Calculated properties

We ran DFT (PBEsol) on ordered Sn0.625Si0.375 (space group No. 160) and found that its D_calc is 4.880 g/cm^3, its mean nearest-neighbor separation is 2.601 Å, its lattice parameter along the a axis is 4.329 Å, its lattice constant c is 42.62 Å and its average distance from the Sn site to its 4 nearest neighbors is 2.679 Å.
We ran DFT (PBE) on W2VSi6 (space group No. 69) and found that its D_calc is 8.038 g/cm^3, its mean nearest-neighbor separation is 2.596 Å, its lattice parameter along the a axis is 4.537 Å, its length of lattice vector b is 7.863 Å, its lattice constant c is 13.60 Å and its average distance from the V site to its 10 nearest neighbors is 2.607 Å.
As measured, TiC (Fm-3m) has a density of 4.938 g/cm³ (cubic) and a = 4.326 Å (fcc, 298 K). We ran DFT (PBE) on rock-salt titanium(IV) carbide and found that its D_calc is 4.880 g/cm^3, its mean nearest-neighbor separation is 2.168 Å, its lattice parameter along the a axis is 4.336 Å and its average distance from the Ti site to its 6 nearest neighbors is 2.168 Å.
When ordered Ta0.5Nb0.5C (space group No. 174) is calculated with DFT (r2SCAN), the D_calc is 10.11 g/cm^3, the mean nearest-neighbor separation is 2.161 Å, the lattice parameter along the a axis is 5.313 Å, the lattice constant c is 6.006 Å and the average distance from the C site to its 5 nearest neighbors is 2.195 Å.
We ran DFT (PBEsol) on ordered HfGe0.5Si0.5O4 (space group No. 82) and found that its D_calc is 8.184 g/cm^3, its mean nearest-neighbor separation is 1.786 Å and its lattice parameter along the a axis is 4.779 Å.
When Sr3Ti2SnO9 (space group No. 123) is calculated with DFT (PBEsol), the D_calc is 5.574 g/cm^3, the mean nearest-neighbor separation is 2.114 Å, the lattice parameter along the a axis is 3.956 Å, the lattice constant c is 11.83 Å and the average distance from the Sr site to its 12 nearest neighbors is 2.795 Å.
We ran r²SCAN+D3(BJ) on NbMo3S6Se2 (space group No. 6) and found that its D_calc is 5.368 g/cm^3, its mean nearest-neighbor separation is 2.431 Å, its lattice parameter along the a axis is 5.621 Å, its length of lattice vector b is 3.247 Å, its lattice constant c is 12.39 Å and its lattice parameter β (conventional cell) is 90.11 °.
We ran DFT (PBEsol) on Ba2NbZrO6 (space group No. 123) and found that its D_calc is 6.506 g/cm^3, its mean nearest-neighbor separation is 2.223 Å, its lattice parameter along the a axis is 4.134 Å, its lattice constant c is 8.286 Å and its average distance from the Nb site to its 6 nearest neighbors is 2.052 Å.